Calculated properties

Compound, Space group, Method, Result
ZnLi2SiSe4, I-4, r2SCAN, mean Bader basin volume (Li) 3.9 Å³; mean Bader basin volume (Zn) 14.8 Å³; mean Bader basin volume (Si) 8.4 Å³; mean Bader basin volume (Se) 37.7 Å³
InY3N, Pm-3m, r2SCAN, mean Bader basin volume (Y) 17.3 Å³; mean Bader basin volume (In) 43.4 Å³; mean Bader basin volume (N) 16.0 Å³
LiGa(BO3)(OH)·H2O, Cc, r2SCAN+rVV10, mean Bader basin volume (Li) 2.9 Å³; mean Bader basin volume (Ga) 8.9 Å³; mean Bader basin volume (H) 2.0 Å³; mean Bader basin volume (B) 1.6 Å³; mean Bader basin volume (O) 18.0 Å³
YPt3Si2, C2/m, r2SCAN, mean Bader basin volume (Y) 14.4 Å³; mean Bader basin volume (Pt) 21.2 Å³; mean Bader basin volume (Si) 11.2 Å³
Rh8Ca4P7, P21/m, r2SCAN, mean Bader basin volume (Ca) 12.7 Å³; mean Bader basin volume (Rh) 18.2 Å³; mean Bader basin volume (P) 17.5 Å³
Co12Ba2Si7, P-6, r2SCAN, mean Bader basin volume (Ba) 20.7 Å³; mean Bader basin volume (Co) 12.6 Å³; mean Bader basin volume (Si) 13.0 Å³
PdMgLi2F6, P1, r2SCAN, mean Bader basin volume (Li) 3.1 Å³; mean Bader basin volume (Mg) 4.5 Å³; mean Bader basin volume (Pd) 16.5 Å³; mean Bader basin volume (F) 14.3 Å³
SnZnMn4C2, P-6m2, r2SCAN, mean Bader basin volume (Mn) 10.4 Å³; mean Bader basin volume (Zn) 16.8 Å³; mean Bader basin volume (Sn) 21.4 Å³; mean Bader basin volume (C) 10.1 Å³
AlHf2Ge, P21/m, r2SCAN, mean Bader basin volume (Hf) 16.4 Å³; mean Bader basin volume (Al) 16.5 Å³; mean Bader basin volume (Ge) 24.5 Å³
Hg3SiSe2F6, P-3m1, r2SCAN+rVV10, mean Bader basin volume (Hg) 25.6 Å³; mean Bader basin volume (Si) 2.3 Å³; mean Bader basin volume (Se) 25.4 Å³; mean Bader basin volume (F) 13.5 Å³
MoLi2Cl6, R-3, r2SCAN+U+rVV10, mean Bader basin volume (Li) 3.5 Å³; mean Bader basin volume (Mo) 12.2 Å³; mean Bader basin volume (Cl) 28.9 Å³
VAuRb2S4, Fddd, r2SCAN+rVV10, mean Bader basin volume (Rb) 28.6 Å³; mean Bader basin volume (Au) 24.4 Å³; mean Bader basin volume (V) 9.5 Å³; mean Bader basin volume (S) 31.2 Å³